First-principles data

According to r2SCAN+SOC, tetragonal LaMo2Ge2C (space group P4/mmm) has a density of states within about 0.2 eV of the Fermi level of 0.472 states/eV per atom.
At the DFT (LDA) level, trigonal Nb2TiSiC4 (space group P3m1) (+2.4% uniaxial strain parallel to [11-20]) shows a density of states within about 0.2 eV of the Fermi level of 0.405 states/eV per atom.
According to hybrid DFT (HSE06), tetragonal barium lanthanum niobium oxide (BaLaNb2O6) (space group P4/mmm) has a density of states within about 0.2 eV of the Fermi level of 0.295 states/eV per atom.
According to HISS, cubic zirconium aluminum carbide (Zr3AlC) (space group Pm-3m) has a density of states within about 0.2 eV of the Fermi level of 0.343 states/eV per atom, a shear modulus (Hill average) of 97.97 GPa, a Young's modulus (Hill average) of 242.3 GPa, an elastic constant C11 of 317.0 GPa, an elastic constant C12 of 71.57 GPa and an elastic constant C44 of 84.23 GPa.
At the DFT (r2SCAN) level, tetragonal intermetallic Mg3Cu2Pb (space group P4/mmm) shows a density of states within about 0.2 eV of the Fermi level of 0.296 states/eV per atom.
At the DFT (LDA) level, tetragonal intermetallic LaPt4Zn2 (space group I4/mmm) (at the lattice parameters of LaNi4Zn2) shows a density of states within about 0.2 eV of the Fermi level of 0.441 states/eV per atom.
At the DFT (r2SCAN) level, SrFeRhP2 (space group I-4m2) shows a density of states within about 0.2 eV of the Fermi level of 0.357 states/eV per atom.
According to DFT (r2SCAN), monoclinic CSi7 (space group Pm) has a density of states within about 0.2 eV of the Fermi level of 0.050 states/eV per atom.
At the OFR2 level, tetragonal intermetallic Mg2YAg3 (space group P4/mmm) shows a density of states within about 0.2 eV of the Fermi level of 0.488 states/eV per atom.
According to r2SCAN+rVV10, tetragonal SnSe (tin selenide) (space group I4/mmm) (pressure: 2 GPa) has a density of states within about 0.2 eV of the Fermi level of 0.132 states/eV per atom.
According to PBEsol+U, cubic intermetallic CdAg5 (space group F-43m) has a density of states within about 0.2 eV of the Fermi level of 0.353 states/eV per atom.
According to hybrid DFT (HSE06), orthorhombic intermetallic W3Mn (space group Cmmm) has a density of states within about 0.2 eV of the Fermi level of 0.403 states/eV per atom, a spin polarisation near the Fermi level of 36.05 % and a largest spin moment on one atom of 3.961 μB.